Calculated properties

When Mo(PF2)2(PF3)_ads on molybdenum (110) is calculated with rev-vdW-DF2 (remark: a ligand is bound by another atom than usual; some starts fell apart, so it may be short-lived), the shortest bond from adsorbate Mo to surface Mo is 2.47 angstrom, the shortest interfacial P–Mo bond, adsorbate P to surface Mo is 2.32 angstrom, the d_max(F-P) within the adsorbate is 1.74 angstrom, the d_max(Mo-F) within the adsorbate is 2.39 angstrom and the d_max(Mo-P) within the adsorbate is 2.83 angstrom.
When Mo(NH2)F2 adsorbed on Mo/N-terminated β-Mo2N(001) is calculated with rev-vdW-DF2, the shortest bond from adsorbate Mo to surface Mo is 2.62 angstrom, the shortest interfacial F–Mo bond, adsorbate F to surface Mo is 2.07 angstrom, the shortest interfacial N–Mo bond, adsorbate N to surface Mo is 2.11 angstrom, the d_max(Mo-F) within the adsorbate is 2.05 angstrom, the r(Mo–N) within the adsorbate is 2.08 angstrom and the r(N–H) within the adsorbate is 1.03 angstrom.